Compound, Case, Method, Ionization potential (IP) [eV]
Hf1 S6 Sn1 Zr1, "2D form, in-plane strain: +2.4%, biaxial", DFT-PBEsol, 6.8